BaMgZn (space group P4/nmm) | DFT-PBEsol | bulk elastic modulus: 20 GPa
pyrite-type PbO2 (space group Pa-3) | DFT-PBEsol | bulk elastic modulus: 151 GPa; vs experiment: PbO2 (P42/mnm): bulk modulus = 170 GPa
TiSnSe4 (space group P-3m1) | HSE06+D3(BJ) | bulk elastic modulus: 44 GPa
MgCd2S3 (space group I-4m2) | PET-OMAD-S (machine-learned potential) | bulk elastic modulus: 58 GPa
RbMgAs (space group P4/nmm) | PET-OMat-S (machine-learned potential) | bulk elastic modulus: 22 GPa
SrAgI6 (space group P-1) | DFT-PBEsol | bulk elastic modulus: 9 GPa
ZrPtIn (space group F-43m) | DFT-r2SCAN | bulk elastic modulus: 132 GPa
CsInF2Cl2 (space group P4/mmm) | PET-MAD-S 1.6 (machine-learned potential) | bulk elastic modulus: 43 GPa
Li2MgHgBi2 (space group P-4m2) | DFT-PBEsol | bulk elastic modulus: 35 GPa
ScGa2AlN4 (space group P2/m) | DFT-r2SCAN | bulk elastic modulus: 239 GPa
Sc2NiSb (space group Amm2) | PET-OMat-S (machine-learned potential) | bulk elastic modulus: 88 GPa
SrPb4SeS4 (space group Imm2) | DFT-PBEsol | bulk elastic modulus: 57 GPa